Relaxed structures from a DFT study of AlClI adsorbed on Al/Cu-terminated η2-CuAl(001) (axes b < c < a)

They can include metastable forms and reference structures, such as a clean host or a free molecule. Learned potentials proposed many of the starting structures, and made any amorphous part.

A slab (Al61ClCu55I), relaxed in rev-vdW-DF2 with the first 80 atoms held:
118
Lattice="11.861 0 0 -5.7262 10.3872 0 0 0 27.5" pbc="T T F"
Al 3.222 1.439 6
Cu 5.719 1.651 6.026
Al -0.295 3.516 6
Cu 2.202 3.728 6.026
Al 8.048 5.594 6
Cu -1.315 5.806 6.026
Al 4.531 7.671 6
Cu 7.028 7.883 6.026
Al 1.013 9.749 6
Cu 3.511 9.961 6.026
Al 8.217 1.863 6.053
Al 4.699 3.94 6.053
Al 1.182 6.018 6.053
Al -2.335 8.095 6.053
Al 6.008 10.173 6.053
Cu 1.074 1.818 7.314
Cu 9.417 3.895 7.314
Cu 5.9 5.973 7.314
Cu 2.382 8.05 7.314
Cu -1.135 10.128 7.314
Cu 10.333 1.429 7.399
Cu 6.815 3.507 7.399
Cu 3.298 5.584 7.399
Cu -0.219 7.662 7.399
Cu -3.737 9.739 7.399
Al 5.745 1.694 8.638
Al 2.228 3.772 8.638
Al -1.29 5.849 8.638
Al 7.054 7.926 8.638
Al 3.536 10.004 8.638
Al 2.954 0.985 8.86
Al -0.563 3.063 8.86
Al 7.78 5.14 8.86
Al 4.263 7.217 8.86
Al 0.745 9.295 8.86
Al 0.163 0.276 9.083
Al 8.507 2.353 9.083
Al 4.989 4.431 9.083
Al 1.472 6.508 9.083
Al -2.046 8.586 9.083
Cu 7.436 0.541 10.321
Cu 3.919 2.618 10.321
Cu 0.401 4.696 10.321
Cu -3.116 6.773 10.321
Cu 5.227 8.851 10.321
Cu 4.834 0.152 10.406
Cu 1.317 2.229 10.406
Cu -2.201 4.307 10.406
Cu 6.143 6.384 10.406
Cu 2.625 8.462 10.406
Al 9.552 0.107 11.668
Cu 0.189 0.319 11.694
Al 2.686 0.531 11.72
Al 6.035 2.185 11.668
Cu 8.532 2.397 11.694
Al -0.832 2.608 11.72
Al 2.517 4.262 11.668
Cu 5.015 4.474 11.694
Al 7.512 4.686 11.72
Al -1 6.34 11.668
Cu 1.497 6.551 11.694
Al 3.995 6.763 11.72
Al -4.518 8.417 11.668
Cu -2.02 8.629 11.694
Al 0.477 8.841 11.72
Cu 7.404 0.486 12.982
Cu 3.886 2.564 12.982
Cu 0.369 4.641 12.982
Cu -3.148 6.718 12.982
Cu 5.195 8.796 12.982
Cu 4.802 0.097 13.067
Cu 1.284 2.175 13.067
Cu -2.233 4.252 13.067
Cu 6.111 6.33 13.067
Cu 2.593 8.407 13.067
Al 0.214 0.362 14.305
Al 8.557 2.44 14.305
Al 5.04 4.517 14.305
Al 1.523 6.595 14.305
Al -1.995 8.672 14.305
Al 5.785 1.755 14.528
Al -1.253 5.916 14.526
Al 7.094 7.986 14.522
Al 3.568 10.068 14.523
Al 2.244 3.798 14.621
Al 2.999 0.998 14.728
Al -0.575 3.109 14.729
Al 7.813 5.188 14.735
Al 0.77 9.344 14.735
Al 4.29 7.261 14.762
Cu 6.729 3.38 16.049
Cu 10.243 1.273 16.064
Cu 4.163 3.045 16.133
Cu 0.659 5.116 16.135
Cu -0.288 7.522 16.058
Cu -3.829 9.585 16.063
Cu 7.689 0.991 16.165
Cu 3.216 5.459 16.156
Cu -2.845 7.212 16.16
Cu 5.468 9.258 16.168
Al 0.571 0.966 17.136
Al 8.917 3.062 17.118
Al -1.624 9.289 17.119
Cu 3.045 1.107 17.216
Cu -0.5 3.201 17.217
Cu 7.924 5.297 17.229
Cu 0.811 9.5 17.226
Al 5.506 1.354 17.329
Al 5.489 5.091 17.297
Al -1.478 5.472 17.32
Al 1.799 7.268 17.32
Cu 4.336 7.336 17.295
Al 6.815 7.508 17.283
Al 3.283 9.587 17.282
Al 1.955 3.305 17.502
Al 3.047 5.167 18.756
Cl 1.662 6.688 19.711
I 5.205 4.619 20.166

A slab (Al61ClCu55I), relaxed in rev-vdW-DF2 with the first 80 atoms held:
118
Lattice="11.861 0 0 -5.7262 10.3872 0 0 0 27.5" pbc="T T F"
Al 3.222 1.439 6
Cu 5.719 1.651 6.026
Al -0.295 3.516 6
Cu 2.202 3.728 6.026
Al 8.048 5.594 6
Cu -1.315 5.806 6.026
Al 4.531 7.671 6
Cu 7.028 7.883 6.026
Al 1.013 9.749 6
Cu 3.511 9.961 6.026
Al 8.217 1.863 6.053
Al 4.699 3.94 6.053
Al 1.182 6.018 6.053
Al -2.335 8.095 6.053
Al 6.008 10.173 6.053
Cu 1.074 1.818 7.314
Cu 9.417 3.895 7.314
Cu 5.9 5.973 7.314
Cu 2.382 8.05 7.314
Cu -1.135 10.128 7.314
Cu 10.333 1.429 7.399
Cu 6.815 3.507 7.399
Cu 3.298 5.584 7.399
Cu -0.219 7.662 7.399
Cu -3.737 9.739 7.399
Al 5.745 1.694 8.638
Al 2.228 3.772 8.638
Al -1.29 5.849 8.638
Al 7.054 7.926 8.638
Al 3.536 10.004 8.638
Al 2.954 0.985 8.86
Al -0.563 3.063 8.86
Al 7.78 5.14 8.86
Al 4.263 7.217 8.86
Al 0.745 9.295 8.86
Al 0.163 0.276 9.083
Al 8.507 2.353 9.083
Al 4.989 4.431 9.083
Al 1.472 6.508 9.083
Al -2.046 8.586 9.083
Cu 7.436 0.541 10.321
Cu 3.919 2.618 10.321
Cu 0.401 4.696 10.321
Cu -3.116 6.773 10.321
Cu 5.227 8.851 10.321
Cu 4.834 0.152 10.406
Cu 1.317 2.229 10.406
Cu -2.201 4.307 10.406
Cu 6.143 6.384 10.406
Cu 2.625 8.462 10.406
Al 9.552 0.107 11.668
Cu 0.189 0.319 11.694
Al 2.686 0.531 11.72
Al 6.035 2.185 11.668
Cu 8.532 2.397 11.694
Al -0.832 2.608 11.72
Al 2.517 4.262 11.668
Cu 5.015 4.474 11.694
Al 7.512 4.686 11.72
Al -1 6.34 11.668
Cu 1.497 6.551 11.694
Al 3.995 6.763 11.72
Al -4.518 8.417 11.668
Cu -2.02 8.629 11.694
Al 0.477 8.841 11.72
Cu 7.404 0.486 12.982
Cu 3.886 2.564 12.982
Cu 0.369 4.641 12.982
Cu -3.148 6.718 12.982
Cu 5.195 8.796 12.982
Cu 4.802 0.097 13.067
Cu 1.284 2.175 13.067
Cu -2.233 4.252 13.067
Cu 6.111 6.33 13.067
Cu 2.593 8.407 13.067
Al 0.214 0.362 14.305
Al 8.557 2.44 14.305
Al 5.04 4.517 14.305
Al 1.523 6.595 14.305
Al -1.995 8.672 14.305
Al -1.246 5.911 14.526
Al 7.089 7.987 14.535
Al 3.57 10.073 14.526
Al 5.782 1.718 14.584
Al 2.231 3.815 14.584
Al -0.566 3.119 14.741
Al 7.806 5.186 14.744
Al 4.291 7.262 14.743
Al 0.797 9.319 14.74
Al 2.98 1.03 14.751
Cu 4.171 3.045 16.05
Cu 10.241 1.29 16.064
Cu 6.707 3.388 16.08
Cu 3.247 5.432 16.08
Cu -0.297 7.514 16.064
Cu -3.821 9.597 16.082
Cu 7.688 0.99 16.195
Cu 0.674 5.133 16.197
Cu -2.855 7.215 16.163
Cu 5.488 9.293 16.163
Al 0.59 1.017 17.121
Al 8.918 3.071 17.123
Al 1.902 7.215 17.123
Al -1.603 9.317 17.121
Cu 3.055 1.157 17.227
Cu -0.47 3.217 17.234
Cu 7.873 5.296 17.236
Cu 4.355 7.374 17.235
Cu 0.836 9.45 17.233
Al -1.516 5.463 17.302
Al 6.802 7.5 17.279
Al 3.307 9.62 17.303
Al 5.369 5.075 17.376
Al 5.574 1.362 17.494
Al 2.021 3.461 17.495
Al 3.739 2.305 19.29
I 5.036 4.535 20.043
Cl 3.166 1.345 21.114

A slab (Al61ClCu55I), relaxed in rev-vdW-DF2 with the first 80 atoms held:
118
Lattice="11.861 0 0 -5.7262 10.3872 0 0 0 27.5" pbc="T T F"
Al 3.222 1.439 6
Cu 5.719 1.651 6.026
Al -0.295 3.516 6
Cu 2.202 3.728 6.026
Al 8.048 5.594 6
Cu -1.315 5.806 6.026
Al 4.531 7.671 6
Cu 7.028 7.883 6.026
Al 1.013 9.749 6
Cu 3.511 9.961 6.026
Al 8.217 1.863 6.053
Al 4.699 3.94 6.053
Al 1.182 6.018 6.053
Al -2.335 8.095 6.053
Al 6.008 10.173 6.053
Cu 1.074 1.818 7.314
Cu 9.417 3.895 7.314
Cu 5.9 5.973 7.314
Cu 2.382 8.05 7.314
Cu -1.135 10.128 7.314
Cu 10.333 1.429 7.399
Cu 6.815 3.507 7.399
Cu 3.298 5.584 7.399
Cu -0.219 7.662 7.399
Cu -3.737 9.739 7.399
Al 5.745 1.694 8.638
Al 2.228 3.772 8.638
Al -1.29 5.849 8.638
Al 7.054 7.926 8.638
Al 3.536 10.004 8.638
Al 2.954 0.985 8.86
Al -0.563 3.063 8.86
Al 7.78 5.14 8.86
Al 4.263 7.217 8.86
Al 0.745 9.295 8.86
Al 0.163 0.276 9.083
Al 8.507 2.353 9.083
Al 4.989 4.431 9.083
Al 1.472 6.508 9.083
Al -2.046 8.586 9.083
Cu 7.436 0.541 10.321
Cu 3.919 2.618 10.321
Cu 0.401 4.696 10.321
Cu -3.116 6.773 10.321
Cu 5.227 8.851 10.321
Cu 4.834 0.152 10.406
Cu 1.317 2.229 10.406
Cu -2.201 4.307 10.406
Cu 6.143 6.384 10.406
Cu 2.625 8.462 10.406
Al 9.552 0.107 11.668
Cu 0.189 0.319 11.694
Al 2.686 0.531 11.72
Al 6.035 2.185 11.668
Cu 8.532 2.397 11.694
Al -0.832 2.608 11.72
Al 2.517 4.262 11.668
Cu 5.015 4.474 11.694
Al 7.512 4.686 11.72
Al -1 6.34 11.668
Cu 1.497 6.551 11.694
Al 3.995 6.763 11.72
Al -4.518 8.417 11.668
Cu -2.02 8.629 11.694
Al 0.477 8.841 11.72
Cu 7.404 0.486 12.982
Cu 3.886 2.564 12.982
Cu 0.369 4.641 12.982
Cu -3.148 6.718 12.982
Cu 5.195 8.796 12.982
Cu 4.802 0.097 13.067
Cu 1.284 2.175 13.067
Cu -2.233 4.252 13.067
Cu 6.111 6.33 13.067
Cu 2.593 8.407 13.067
Al 0.214 0.362 14.305
Al 8.557 2.44 14.305
Al 5.04 4.517 14.305
Al 1.523 6.595 14.305
Al -1.995 8.672 14.305
Al -1.247 5.911 14.526
Al 7.089 7.986 14.536
Al 3.57 10.071 14.526
Al 5.775 1.722 14.587
Al 2.237 3.811 14.587
Al -0.57 3.118 14.736
Al 7.806 5.186 14.74
Al 4.29 7.262 14.74
Al 0.797 9.316 14.737
Al 2.982 1.032 14.755
Cu 10.24 1.291 16.06
Cu 4.173 3.049 16.078
Cu 6.709 3.392 16.073
Cu 3.249 5.434 16.075
Cu -0.297 7.514 16.061
Cu -3.821 9.595 16.084
Cu 7.691 0.983 16.183
Cu 0.665 5.133 16.183
Cu -2.856 7.216 16.166
Cu 5.489 9.292 16.166
Al 0.584 1.016 17.126
Al 8.909 3.068 17.125
Al 1.902 7.206 17.125
Al -1.602 9.312 17.128
Cu 3.05 1.148 17.232
Cu -0.485 3.217 17.231
Cu 7.871 5.296 17.23
Cu 4.356 7.372 17.231
Cu 0.842 9.438 17.232
Al -1.518 5.463 17.303
Al 6.802 7.5 17.284
Al 3.308 9.617 17.303
Al 5.372 5.077 17.387
Al 5.59 1.337 17.478
Al 1.99 3.465 17.482
Al 3.872 2.537 19.155
Cl 5.024 4.481 19.636
I 3.279 1.518 21.393

A slab (Al61ClCu55I), relaxed in rev-vdW-DF2 with the first 80 atoms held:
118
Lattice="11.861 0 0 -5.7262 10.3872 0 0 0 27.5" pbc="T T F"
Al 3.222 1.439 6
Cu 5.719 1.651 6.026
Al -0.295 3.516 6
Cu 2.202 3.728 6.026
Al 8.048 5.594 6
Cu -1.315 5.806 6.026
Al 4.531 7.671 6
Cu 7.028 7.883 6.026
Al 1.013 9.749 6
Cu 3.511 9.961 6.026
Al 8.217 1.863 6.053
Al 4.699 3.94 6.053
Al 1.182 6.018 6.053
Al -2.335 8.095 6.053
Al 6.008 10.173 6.053
Cu 1.074 1.818 7.314
Cu 9.417 3.895 7.314
Cu 5.9 5.973 7.314
Cu 2.382 8.05 7.314
Cu -1.135 10.128 7.314
Cu 10.333 1.429 7.399
Cu 6.815 3.507 7.399
Cu 3.298 5.584 7.399
Cu -0.219 7.662 7.399
Cu -3.737 9.739 7.399
Al 5.745 1.694 8.638
Al 2.228 3.772 8.638
Al -1.29 5.849 8.638
Al 7.054 7.926 8.638
Al 3.536 10.004 8.638
Al 2.954 0.985 8.86
Al -0.563 3.063 8.86
Al 7.78 5.14 8.86
Al 4.263 7.217 8.86
Al 0.745 9.295 8.86
Al 0.163 0.276 9.083
Al 8.507 2.353 9.083
Al 4.989 4.431 9.083
Al 1.472 6.508 9.083
Al -2.046 8.586 9.083
Cu 7.436 0.541 10.321
Cu 3.919 2.618 10.321
Cu 0.401 4.696 10.321
Cu -3.116 6.773 10.321
Cu 5.227 8.851 10.321
Cu 4.834 0.152 10.406
Cu 1.317 2.229 10.406
Cu -2.201 4.307 10.406
Cu 6.143 6.384 10.406
Cu 2.625 8.462 10.406
Al 9.552 0.107 11.668
Cu 0.189 0.319 11.694
Al 2.686 0.531 11.72
Al 6.035 2.185 11.668
Cu 8.532 2.397 11.694
Al -0.832 2.608 11.72
Al 2.517 4.262 11.668
Cu 5.015 4.474 11.694
Al 7.512 4.686 11.72
Al -1 6.34 11.668
Cu 1.497 6.551 11.694
Al 3.995 6.763 11.72
Al -4.518 8.417 11.668
Cu -2.02 8.629 11.694
Al 0.477 8.841 11.72
Cu 7.404 0.486 12.982
Cu 3.886 2.564 12.982
Cu 0.369 4.641 12.982
Cu -3.148 6.718 12.982
Cu 5.195 8.796 12.982
Cu 4.802 0.097 13.067
Cu 1.284 2.175 13.067
Cu -2.233 4.252 13.067
Cu 6.111 6.33 13.067
Cu 2.593 8.407 13.067
Al 0.214 0.362 14.305
Al 8.557 2.44 14.305
Al 5.04 4.517 14.305
Al 1.523 6.595 14.305
Al -1.995 8.672 14.305
Al 2.238 3.833 14.549
Al -1.244 5.915 14.535
Al 7.092 7.994 14.533
Al 3.583 10.08 14.532
Al 5.778 1.705 14.6
Al 2.973 1.025 14.738
Al -0.552 3.12 14.748
Al 4.296 7.274 14.749
Al 0.804 9.318 14.742
Al 7.807 5.196 14.76
Cu 3.225 5.45 16.045
Cu 10.273 1.292 16.085
Cu 4.159 3.043 16.063
Cu 6.729 3.375 16.082
Cu -0.305 7.529 16.073
Cu -3.819 9.605 16.053
Cu 7.713 0.997 16.189
Cu 0.69 5.137 16.208
Cu -2.853 7.221 16.187
Cu 5.498 9.299 16.188
Al 8.957 3.086 17.112
Al 1.899 7.245 17.112
Al -1.602 9.364 17.114
Al 0.62 1.02 17.168
Cu 3.033 1.169 17.229
Al 5.386 5.119 17.172
Cu 4.36 7.375 17.249
Cu 0.831 9.484 17.231
Cu -0.428 3.228 17.252
Cu 7.874 5.3 17.264
Al -1.499 5.47 17.312
Al 6.825 7.537 17.312
Al 3.311 9.626 17.314
Al 5.637 1.44 17.547
Al 2.079 3.459 17.497
Al 3.855 1.643 19.433
I 3.037 4.162 20.058
Cl 3.62 0.44 21.178

A slab (Al61ClCu55I), relaxed in rev-vdW-DF2 with the first 80 atoms held:
118
Lattice="11.861 0 0 -5.7262 10.3872 0 0 0 27.5" pbc="T T F"
Al 3.222 1.439 6
Cu 5.719 1.651 6.026
Al -0.295 3.516 6
Cu 2.202 3.728 6.026
Al 8.048 5.594 6
Cu -1.315 5.806 6.026
Al 4.531 7.671 6
Cu 7.028 7.883 6.026
Al 1.013 9.749 6
Cu 3.511 9.961 6.026
Al 8.217 1.863 6.053
Al 4.699 3.94 6.053
Al 1.182 6.018 6.053
Al -2.335 8.095 6.053
Al 6.008 10.173 6.053
Cu 1.074 1.818 7.314
Cu 9.417 3.895 7.314
Cu 5.9 5.973 7.314
Cu 2.382 8.05 7.314
Cu -1.135 10.128 7.314
Cu 10.333 1.429 7.399
Cu 6.815 3.507 7.399
Cu 3.298 5.584 7.399
Cu -0.219 7.662 7.399
Cu -3.737 9.739 7.399
Al 5.745 1.694 8.638
Al 2.228 3.772 8.638
Al -1.29 5.849 8.638
Al 7.054 7.926 8.638
Al 3.536 10.004 8.638
Al 2.954 0.985 8.86
Al -0.563 3.063 8.86
Al 7.78 5.14 8.86
Al 4.263 7.217 8.86
Al 0.745 9.295 8.86
Al 0.163 0.276 9.083
Al 8.507 2.353 9.083
Al 4.989 4.431 9.083
Al 1.472 6.508 9.083
Al -2.046 8.586 9.083
Cu 7.436 0.541 10.321
Cu 3.919 2.618 10.321
Cu 0.401 4.696 10.321
Cu -3.116 6.773 10.321
Cu 5.227 8.851 10.321
Cu 4.834 0.152 10.406
Cu 1.317 2.229 10.406
Cu -2.201 4.307 10.406
Cu 6.143 6.384 10.406
Cu 2.625 8.462 10.406
Al 9.552 0.107 11.668
Cu 0.189 0.319 11.694
Al 2.686 0.531 11.72
Al 6.035 2.185 11.668
Cu 8.532 2.397 11.694
Al -0.832 2.608 11.72
Al 2.517 4.262 11.668
Cu 5.015 4.474 11.694
Al 7.512 4.686 11.72
Al -1 6.34 11.668
Cu 1.497 6.551 11.694
Al 3.995 6.763 11.72
Al -4.518 8.417 11.668
Cu -2.02 8.629 11.694
Al 0.477 8.841 11.72
Cu 7.404 0.486 12.982
Cu 3.886 2.564 12.982
Cu 0.369 4.641 12.982
Cu -3.148 6.718 12.982
Cu 5.195 8.796 12.982
Cu 4.802 0.097 13.067
Cu 1.284 2.175 13.067
Cu -2.233 4.252 13.067
Cu 6.111 6.33 13.067
Cu 2.593 8.407 13.067
Al 0.214 0.362 14.305
Al 8.557 2.44 14.305
Al 5.04 4.517 14.305
Al 1.523 6.595 14.305
Al -1.995 8.672 14.305
Al -1.247 5.915 14.52
Al 7.093 7.992 14.535
Al 3.574 10.073 14.52
Al 5.758 1.766 14.554
Al 2.282 3.82 14.555
Al 2.988 1.034 14.749
Al -0.561 3.113 14.726
Al 7.805 5.19 14.739
Al 4.294 7.264 14.74
Al 0.789 9.321 14.726
Cu 6.716 3.393 16.046
Cu 3.246 5.443 16.046
Cu 10.241 1.291 16.056
Cu -0.297 7.515 16.054
Cu -3.813 9.612 16.074
Cu 7.674 0.974 16.15
Cu 0.665 5.115 16.156
Cu -2.847 7.225 16.174
Cu 5.494 9.307 16.175
Cu 4.18 3.071 16.296
Al 0.589 1.012 17.133
Al 8.883 3.053 17.131
Al 1.903 7.181 17.125
Al -1.608 9.313 17.127
Cu -0.526 3.212 17.221
Cu 7.893 5.307 17.227
Cu 4.353 7.399 17.228
Cu 0.856 9.403 17.222
Cu 3.056 1.158 17.266
Al -1.508 5.461 17.296
Al 6.823 7.536 17.288
Al 3.302 9.628 17.295
Al 5.578 1.247 17.423
Al 1.907 3.415 17.436
Al 5.421 5.164 17.397
Al 4.404 3.446 18.9
Cl 2.329 3.83 19.792
I 5.845 1.709 20.286
